{"formula": "amorphous Ga-Zn oxide (Ga:Zn = 1:1)", "case": "O atom (bonded to 2 Ga and 1 Zn at 1.83 to 1.98 Å) (the higher in coupling of 2 such), defect-free, quenched sample 1", "xc": "HSE06 on r2SCAN geometries", "remark": "such values missed their lab check; a learned potential made the glass", "oxygen-17 quadrupolar coupling C_Q [MHz]": 5.95}
{"formula": "Σ17 (410)/[001] symmetrical tilt boundary in FCC Rh", "xc": "RPBE", "remark": "not checked against measurements", "separation energy [J m-2]": 3.05}
{"formula": "O vacancy near the amorphous HfO2/amorphous InGaZn4O7 interface", "case": "site with 2 Ga and 1 Zn neighbors in amorphous InGaZn4O7, 6.7 Å away from interface 1", "xc": "r2SCAN meta-GGA", "remark": "one site in one model; one charge is only metastable; the glass itself may hold the carrier; not converged with the cell's size; a lower structure may be missing; the same calculation in HSE06 missed its lab check", "trap energy ET − EV for the +2/0 transition, with respect to the a-InGaZn4O7 valence band [eV]": 2.00}
{"formula": "bare Ru(0001)", "case": "reaction [C4H7O2]* + HfCl4 → Cl* + [C4H7O2]HfCl3* at a full inhibitor layer of butanoic acid (bound by nPrCOOH → C4H7O2* + ½ H2; 6.3 per nm²), less one molecule per cell,, 1.57 nm² cell", "xc": "rev-vdW-DF2//r2SCAN+rVV10", "remark": "not checked against measurements", "reaction energy before product desorption, relative to the separated reactants [eV]": 0.43}
{"formula": "a-InGaZnO4 at a low density of 5.24 g/cm³", "case": "O atom (bonded to 1 Ga and 2 Zn; to 1 In, 1 Ga and 1 Zn without the defect; 3.29 Å from the defect) at an O vacancy holding one H (charge -1; as H on metal; the missing O was bonded to 1 In, 1 Ga and 1 Zn; nearest metals In at 1.5 Å, Ga at 1.7 Å, Zn at 1.9 Å, Zn at 3.4 Å and Zn at 3.4 Å)", "xc": "r2SCAN meta-GGA", "remark": "such values missed their lab check; a learned potential made the glass; metals trap two of the electrons, and in HSE06 such forms are almost never as stable as charge +1", "oxygen-17 quadrupolar coupling C_Q [MHz]": -4.27, "EFG tensor asymmetry": 0.57}
{"formula": "amorphous In-Zn-O with In:Zn = 1:3", "case": "O atom (bonded to 4 Zn at 1.91 to 2.05 Å), melt-quench model no. 1, without defects", "xc": "LAK on r2SCAN geometries", "remark": "such values missed their lab check; a learned potential made the glass", "oxygen-17 quadrupolar coupling C_Q [MHz]": -2.30}
{"formula": "α-Al2O3", "sg": "R-3c", "case": "C on Al's site next to interstitial O, charge +1, atom: C with 4 O at 1.38 to 1.42 Å, part of the defect", "xc": "r2SCAN meta-GGA", "ground-state partial charge on carbon from Bader analysis [e]": 2.12}
{"formula": "interstitial H in amorphous In-Ga oxide (In:Ga = 1:2)", "case": "180-atom sample no. 3", "xc": "r2SCAN + transition-state theory", "remark": "a learned potential made the glass; the activation energy is too high, to judge by measurements", "Ea from an Arrhenius fit of the defect diffusivity over 100–400 °C, charge state +1 [eV]": 1.09, "log10 D0 (cm²/s), q = +1, 100–400 °C": -1.5}
{"formula": "amorphous SiO2 with 4.1 OH per nm²", "case": "Cl atom (in Cl3Ta; bonded to Ta; accepting an H bond from O; Cl-Ta 2.37 Å) of the adsorbed product of the step O-H* + O-TaCl4* → (O)2TaCl3* + HCl (earlier: TaCl5 binds at O-H and loses Cl as HCl), coverage 0.69 per nm²", "xc": "PBEsol ΔSCF on r2SCAN+rVV10 geometries", "remark": "its lab check passed, but had no case like this; one small patch, and a learned potential made the glass; the surface is metastable, as it has a lower form; the product may have lower forms", "binding energy Eb of the chlorine 2p3/2 level with respect to the vacuum level of the surface without adsorbates (calibrated to one measured line) [eV]": 204.85}
{"formula": "polar orthorhombic (Pca21) HfO2 with Sc on 12.5% of the cation sites and Nb on 12.5% of the cation sites", "case": "stress-free, one quasi-random Hf24Sc4Nb4O64 cell", "xc": "GGA-PBEsol", "remark": "not checked against measurements", "mean electronic dielectric constant": 5.41}
{"formula": "lutetium-doped Al0.75Sc0.25N, hexagonal BN-like polymorph with planarity enforced, 8.33% cation-site doping", "case": "stress-free, Al32Sc12Lu4N48 SQS supercell, one configuration", "xc": "GGA-PBEsol", "remark": "not checked against measurements", "lattice constant a [angstrom]": 3.450, "lattice parameter c [angstrom]": 4.307}
{"formula": "a-HfO2-coated a-In2O3", "case": "O atom (bonded to 1 H at 0.97 Å, 2 In at 2.13 to 2.18 Å and 1 Hf at 2.49 Å; bonded to the added H; 0.7 Å into the amorphous In2O3 from the interface) at an O vacancy with added 2 H (charge +4; 2.1 Å into the amorphous In2O3 from the interface) in a stack", "xc": "HSE06 hybrid DFT", "remark": "one small model of the interface; the passivant doesn't stay bonded at the defect", "ground-state IAO charge of O [e]": -0.74}
{"formula": "H-covered Si(111)", "case": "reaction AsH3(g) + H* → AsH2* + H2(g) (exchange with a surface group; the two bonds swap partners) at a surface Si atom, 1.15 nm² cell", "xc": "r2SCAN+rVV10", "remark": "not checked against measurements", "pre-reaction adsorption energy (negative = energetically favorable) [eV]": -0.13, "reaction energy with reactants and products at infinite separation [eV]": -0.44, "reaction energy ΔEr before product desorption, referenced to the separated reactants [eV]": -0.47, "desorption energy of the gaseous byproduct [eV]": 0.03}
{"formula": "Al7BN8", "sg": "Cm, No. 8", "case": "point defect As_{i}, ordered alloy, chemical potentials referenced to the elemental phases", "xc": "rev-vdW-DF2 with HSE06 band edges", "remark": "a lower state may be missing; not checked against measurements", "midgap formation energy [eV]": 5.71, "favoured charge state with the Fermi energy at the middle of the band gap [e]": 1}
{"formula": "Zn0.67Mg0.33O:Se (wurtzite, 2.08% of anion sites substituted)", "case": "stress-free, Zn32Mg16O47Se SQS supercell, one configuration", "xc": "r2SCAN meta-GGA", "remark": "not checked against measurements", "ε⊥(0) relative to c at fixed strain": 7.51, "static relative permittivity εr along c at constant strain": 8.58}
{"formula": "bare m-ZrO2(001)", "case": "etch step HBr(g) → Br (on 2 Zr) + H (on 1 O) (HBr splitting its H-Br bond, starting over Zr and O), simulation box with 1.07 nm² in-plane area", "xc": "RPBE//r2SCAN+rVV10", "remark": "not checked against measurements; the surface is metastable, as it has a lower form", "reaction energy ΔEr (product relative to isolated reactants) [eV]": -1.33}
{"formula": "Sc-substituted rutile TiO2 with interstitial hydrogen (16-f.u. supercell, 1 Sc_Ti, 1 H_i)", "case": "space group P1, fully optimized lattice, most stable atomic arrangement found", "xc": "r2SCAN+rVV10", "remark": "not checked against measurements; the rutile cell can't hold a distortion that may lower it", "effective co-ordination number of scandium": 6, "maximum displacement d_max of Sc from its ideal site [angstrom]": 0.01, "maximum displacement d_max of O from its ideal site [angstrom]": 0.21, "average H bond length [angstrom]": 0.980, "smallest nearest-neighbor distance around H [angstrom]": 0.980, "effective co-ordination number of hydrogen": 1}
{"formula": "Al", "sg": "Fm-3m", "case": "Cu-O pair (Cu on Al's site and interstitial O), 108-site supercell, 2.17 Å apart, sharing no host neighbours, O beside 3 Al", "xc": "r2SCAN meta-GGA", "change in total relaxation volume on association of the two defects [Å3]": 2.4, "max. displacement of a matrix atom [angstrom]": 0.12, "q_Bader(Cu) [e]": -0.98, "closest Cu-Al contact [angstrom]": 2.53, "off-center displacement of Cu [angstrom]": 0.37, "q_Bader(O) [e]": -1.74}
{"formula": "SnEt4 adsorbed on bare Cu(111)", "case": "coverage 0.67 × 10¹⁴ cm⁻², molecular state", "xc": "r2SCAN+rVV10", "remark": "this method missed its lab check", "adsorption energy, defined as E(adsorbate/surface) − E(surface) − E(free adsorbate) [eV]": -0.96}
{"formula": "clean strained-Ge (001) surface (2×1, −1.5% in-plane strain)", "case": "reaction GeH4(g) → GeH3* + H* (dissociative adsorption) at the two atoms of one dimer (bare Ge and bare Ge), slab model with a 2.48 nm² lateral cell", "xc": "RPBE//r2SCAN+rVV10", "remark": "not checked against measurements", "ΔE_ads before reaction (negative if bound) [eV]": 0.19, "ΔE_rxn from the separated reactants to the product [eV]": -0.93}
{"formula": "AlBrI2* dissociation to AlI2* + Br* on the (110) face of the γ phase of TiAl, Al-terminated", "xc": "rev-vdW-DF2", "TS Al···Br distance (bond cleavage) [angstrom]": 3.08, "TS imaginary mode frequency with a frozen slab (absolute value) [1/cm]": 43, "net adsorbate charge at the transition state from Bader analysis [e]": -1.40, "ZPE correction to the forward barrier [eV]": -0.01}
{"formula": "clean TiN (100) facet", "case": "reaction [C4H10N]* + Ru(tmm)(CO)3 → [C4H10N]Ru(tmm)(CO)2* + CO (Ru(tmm)(CO)3 = tricarbonyl(trimethylenemethane)ruthenium) at a full inhibitor layer of butylamine (bound by BuNH2 → C4H10N* + ½ H2; 5.6 per nm²), less one molecule per cell,, 1.78 nm² of surface per supercell", "xc": "r2SCAN+rVV10", "remark": "a spectator ligand has slipped on or left its metal; an unconfirmed saddle", "Bader atomic charge of the N atom taking part in the reaction, at the transition state [e]": -1.13, "Bader atomic charge of the Ru atom taking part in the reaction, at the transition state [e]": 0.98, "Bader atomic charge of the C atom taking part in the reaction, at the transition state [e]": 1.15}
{"formula": "AlClF2* dissociation to AlF2* + Cl* on the NiAl(110) surface exposing both Al and Ni", "xc": "rev-vdW-DF2", "remark": "the saddle has no imaginary mode on a rigid slab", "TS Al···Cl distance (bond cleavage) [angstrom]": 3.13, "net adsorbate charge at the transition state from Bader analysis [e]": -0.49, "ZPE correction to the forward barrier [eV]": -0.02}
{"formula": "molybdenum (Mo)", "sg": "Im-3m, No. 229", "case": "shear plane (001), shear direction [100], remaining stresses zero", "xc": "r2SCAN meta-GGA", "true shear stress τ at γ = 21% [GPa]": 20.3, "true shear stress τ at γ = 24.5% [GPa]": 22.0, "true shear stress τ at γ = 26.2% [GPa]": 21.9, "true shear stress τ at γ = 28% [GPa]": 21.0}